| compound | space group | system | theory | remark | result |
|---|---|---|---|---|---|
| monoclinic HfO2 | P21/c | interstitial Cu, net spin 0 μB at charge +1 and 1 μB at charge 0 | HSE | one charge is never the lowest (negative U); the host also self-traps holes; such energies were too low in their lab check | vertical emission energy if radiative (hole capture at charge 0) 3.76 eV |
| β-silicon nitride | - | nitrogen self-interstitial (N_i), total magnetic moment 1 μB for q = -2 and 0 μB for q = -3, metastable configuration at q = -2 | DD-r2SCAN | one charge is never the lowest (negative U); an unsure charge correction; such values missed their lab check | vertical emission energy if radiative (electron capture at charge -2) 3.25 eV; vertical photoionization energy (electron release from charge -3) 5.24 eV; vertical emission energy if radiative (hole capture at charge -3) 1.71 eV; vertical photoionization energy (hole release from charge -2) 3.70 eV |
| β-gallium(III) oxide | C2/m, No. 12 | oxygen divacancy (v_O–v_O), 3-fold Ga-coordinated O site (mean distance 1.87 Å) and 3-fold Ga-coordinated O site (mean distance 1.87 Å), total magnetic moment 1 μB for q = +1 and 0 μB for q = 0, metastable configuration for q = +1 | HSE | one charge is never the lowest (negative U); the host also self-traps holes; such energies were too low in their lab check | vertical emission energy if radiative (hole capture at charge 0) 0.76 eV; vertical photoionization energy (hole release from charge +1) 3.33 eV |
| diamond cubic Si | Fd-3m | interstitial Sc, net spin 1 μB at charge +2 and 2 μB at charge +1 | r²SCAN | the spin is unsure; such energies were too low in their lab check | vertical emission energy if radiative (electron capture at charge +2) 0.46 eV; vertical photoionization energy (electron release from charge +1) 0.56 eV; vertical emission energy if radiative (hole capture at charge +1) 0.21 eV; vertical photoionization energy (hole release from charge +2) 0.31 eV |
| baddeleyite (zirconium dioxide) | - | germanium substitutional on zirconium (Ge_Zr), net spin moment: 0 μB for charge 0, 1 μB for charge -1 | DD-r2SCAN | one charge is never the lowest (negative U); the host also self-traps holes; such values missed their lab check | vertical emission energy if radiative (hole capture at charge -1) 2.31 eV |
| zinc-blende InP | F-43m | vacancy of P, net spin 1 μB at charge +2 and 0 μB at charge +1 | DD-r2SCAN | one charge is never the lowest (negative U); such values missed their lab check | vertical emission energy if radiative (electron capture at charge +2) 0.73 eV; vertical photoionization energy (hole release from charge +2) 0.75 eV |
| HZO | Pc, No. 7 | tungsten substitutional on hafnium (W_Hf), net spin moment: 3 μB for charge -1, 2 μB for charge -2 | HISS | one charge is never the lowest (negative U); the host also self-traps holes; such values missed their lab check | vertical emission energy if radiative (hole capture at charge -2) 4.64 eV |
| zinc-blende SiGe | F-43m, No. 216 | rhodium substitutional on silicon (Rh_Si), ordered compound, not a random alloy, M_tot(q = 0) = 1 μB, M_tot(q = -1) = 0 μB | HSE | the same atoms are lower as another defect; such energies were too low in their lab check | vertical emission energy if radiative (electron capture at charge 0) 0.14 eV; vertical photoionization energy (electron release from charge -1) 0.53 eV; vertical emission energy if radiative (hole capture at charge -1) 0.56 eV; vertical photoionization energy (hole release from charge 0) 0.95 eV |
| 4H-SiC | P63mc | Se on C's site, on the hexagonal site of C, net spin 1 μB at charge +1 and 0 μB at charge 0 | DD-r2SCAN | such values missed their lab check | vertical emission energy if radiative (electron capture at charge +1) 0.18 eV; vertical photoionization energy (electron release from charge 0) 1.16 eV; vertical emission energy if radiative (hole capture at charge 0) 2.34 eV; vertical photoionization energy (hole release from charge +1) 3.32 eV |
| α-quartz silicon dioxide | P3_221, No. 154 | interstitial platinum atom (Pt_i), total magnetic moment 1 μB for q = -1 and 0 μB for q = -2, metastable configuration at q = -1 | DD-r2SCAN | one charge is never the lowest (negative U); such values missed their lab check | vertical emission energy if radiative (electron capture at charge -1) 3.26 eV; vertical photoionization energy (electron release from charge -2) 5.36 eV; vertical emission energy if radiative (hole capture at charge -2) 5.22 eV; vertical photoionization energy (hole release from charge -1) 7.32 eV |
| zinc-blende gallium(III) arsenide | F-43m, No. 216 | chromium substitutional on gallium (Cr_Ga), net spin moment: 3 μB for charge 0, 4 μB for charge -1 | HSE | such energies were too low in their lab check | vertical emission energy if radiative (electron capture at charge 0) 0.59 eV; vertical photoionization energy (electron release from charge -1) 0.88 eV; vertical emission energy if radiative (hole capture at charge -1) 0.47 eV; vertical photoionization energy (hole release from charge 0) 0.76 eV |
| wurtzite GaN | P63mc | Ru on Ga's site, net spin 1 μB at charge +2 and 0 μB at charge +1 | HISS | such values missed their lab check | vertical emission energy if radiative (electron capture at charge +2) 2.91 eV; vertical photoionization energy (electron release from charge +1) 3.99 eV; vertical emission energy if radiative (hole capture at charge +1) 0.07 eV; vertical photoionization energy (hole release from charge +2) 1.15 eV |
| hexagonal lanthana | P-3m1, No. 164 | yttrium substitutional on lanthanum (Y_La), net spin moment: 1 μB for charge +1, 0 μB for charge 0 | HISS | such values missed their lab check | vertical emission energy if radiative (electron capture at charge +1) 3.78 eV |
| α-aluminum oxide | R-3c, No. 167 | osmium substitutional on aluminum (Os_Al), net spin moment: 2 μB for charge +3, 3 μB for charge +2 | HISS | such values missed their lab check | vertical emission energy if radiative (electron capture at charge +3) 7.86 eV; vertical photoionization energy (hole release from charge +3) 1.59 eV |
| diamond-cubic germanium | - | substitutional titanium dopant (Ti_Ge), net spin moment: 0 μB for charge 0, 1 μB for charge -1 | r²SCAN | such energies were too low in their lab check | vertical emission energy if radiative (electron capture at charge 0) 0.06 eV; vertical photoionization energy (electron release from charge -1) 0.11 eV; vertical emission energy if radiative (hole capture at charge -1) 0.34 eV; vertical photoionization energy (hole release from charge 0) 0.39 eV |
| IGZO | P2/m, No. 10 | oxygen self-interstitial (O_i), cation-ordered cell, M = 1 μB at charge +1, M = 0 μB at charge 0 | DD-r2SCAN | such values missed their lab check | vertical emission energy if radiative (electron capture at charge +1) 1.22 eV; vertical photoionization energy (hole release from charge +1) 2.87 eV |